Simulation summary

## NOY₃ (C2/m)
r²SCAN results
mean atomic volume: 17.9 Å^3/atom